Computed values

formula & symmetry & theory & E_FM − E_min (minimum over collinear and non-collinear orders) [meV per magnetic atom] \\
\hline
WMnP2 & P63/mmc, #194 & r²SCAN & 31 \\